Computed values

According to r2SCAN + one-dimensional multiphonon theory with HSE06 coupling, a H interstitial in β-Si3N4 (P6_3/m, No. 176) (spin magnetic moments of 1 and 0 μB in charge states 0 and -1, respectively, metastable in charge state -1) (remark: one charge is never the lowest (negative U); one vibration describes it poorly; from an extrapolated curve; other routes probably dominate; near or past the s-wave limit, so it only shows fast capture; depends on where the coupling is taken; such values missed their lab check badly, and real capture can be far faster) has a direct multiphonon-emission cross section for valence-band hole capture at 300 K, q = -1 of 6.9e-14 cm².

According to LAK + Landauer transport, the Mo(110)/Cu(111) (bcc/fcc) contact with an interlayer of 7.8 C atoms per nm² (layers listed bottom to top, 11:14 commensurate supercell, up to 1.7% strain, close-packed directions misaligned by 4° between successive crystals) (remark: the same calculation in r2SCAN missed its lab check on sharp joins of pure metals; an idealized interface; a lower structure may exist) has a specific resistance of 1.25 fΩ m², a R̄ (incident from bottom Mo) of 57.8 %, an average reflection probability R for electrons incident from the upper Cu side of 58.4 % and a ballistic Landauer conductance per unit area of 0.4647 ×10¹⁵ S/m².

According to RPBE, the Σ87 (11 -7 2)[11-2] symmetric tilt grain boundary in bcc Ta (remark: the same calculation in r2SCAN missed its lab check; may depend on the cell's size) has an excess energy of the grain boundary per unit area of 1.417 J/m².

At the ωB97M-V/SMD//B3LYP-D4 with no outer waters level, aqueous [WO2(C3H3O4)2(H2O)] (distorted octahedral, singlet, ligand bound by 3 carboxyl O, protonated at carboxyl O ×2; ligand, in any protonation state: malonate) shows a q_IAO(W) of 2.05 e, a mean intrinsic atomic orbital charge per malonate ligand of -0.43 e, an average oxo ligand charge (IAO) of -0.66 e, a net IAO charge on the coordinated water molecule of 0.13 e and a max q_IAO(H) of 0.437 e.

At the HSE06 hybrid DFT level, a Ga dangling bond (backed by three N) with added O near the interface of SiO2 on the polar faces of GaN (distance from interface 1 0.6 Å, within GaN, (0001) Ga-face in contact with SiO2) (remark: one site in one model; a metastable level; a lower structure may be missing; the passivant also bonds to other atoms; a nearby site is lower; a lower state of another sort isn't counted; this method missed its lab check) shows an energy of the +1/0 transition level relative to the valence-band edge of GaN of 0.97 eV.

According to ωB97M-V//r2SCAN+rVV10, the reaction HfCl4 → HfCl3* + Cl* (opening one of the surface's Si-O bonds) on dried amorphous SiO2, with strained, exposed Si and 1.4 free OH per nm² (1.45 nm² cell) (remark: not checked against measurements; one patch of a glass that a learned potential made; the slab has a lower form) has a ΔE_rxn (separated reactants → adsorbed products) of -2.95 eV.

At the HSE06 on r2SCAN geometries level, an O atom (bonded to 1 In and 2 Ga; 2.74 Å from the defect) at an O vacancy (charge 0; the missing O was bonded to 1 In and 2 Ga; nearest metals Ga at 1.9 Å, In at 2.2 Å, Ga at 3.0 Å, In at 3.0 Å and Zn at 3.5 Å) in a-InGaZnO4 (remark: such values missed their lab check; a learned potential made the glass; includes a lasting rearrangement of the glass) shows a C_Q (e²qQ/h) of ¹⁷O of 5.21 MHz.

At the r2SCAN meta-GGA level, Hf0.5Zr0.5O2 (Pbcn, SG 60) (relaxed lattice parameters and positions (zero stress), one Hf16Zr16O64 SQS, no configurational averaging) (remark: not checked against measurements) shows a ΔE relative to the polar Pca2_1 phase of 46.5 meV per formula unit.

According to rev-vdW-DF2 on r2SCAN+rVV10 geometries, one Ne atom in amorphous silicon oxycarbide with 9% C and no H (modelled as Si42C10O64) (remark: not checked against measurements; the glass is a bond-switching model) has an E_sol (most stable site, vs. free gas, < 0 if bound, median of 5 cells) of -0.10 eV.

At the optB88-vdW//rev-vdW-DF2 level, the surface reaction CH4_ads → CH3_ads + H_ads on single-crystal Ru(10-15) (remark: not checked against measurements) shows a reaction energy with each species adsorbed separately of -0.44 eV.

At the harmonic transition-state theory on optB88-vdW//rev-vdW-DF2 level, the reaction Al(CH3)3* → Al(CH3)2* + CH3* on Al/Ni-terminated NiAl(110) precovered with 3.7 (Cp) per nm² (supercell area of 1.64 nm²) (remark: the same calculation in rev-vdW-DF2 missed its lab check on clean surfaces' barriers; it may split as it lands; the barrier may be too high, as the path starts above the reactants' lowest state; the saddle has no imaginary mode on a rigid slab; the saddle is mainly another motion than the bond's breaking; may be too fast, as any rise to the separated fragments isn't counted) shows a log10(kf/s⁻¹) at 200 °C of -2.8, a log10(kf/s⁻¹) at 300 °C of -0.6 and a log10(kf/s⁻¹) at 400 °C of 1.0.

At the HISS level, a Si dangling bond (backed by one Ge, one O and one Si) with B in place of the Si near the interface of HfO2/SiO2 on Si0.75Ge0.25(001) strained to Si (Si0.75Ge0.25 side, 0.6 Å from interface 1, i.e. the upper (001) face of Si0.75Ge0.25 meeting SiO2) (remark: one site in one model; shallow levels aren't counted) shows a thermodynamically stable charge state for all Fermi levels in the Si0.75Ge0.25 gap of 0.00 e.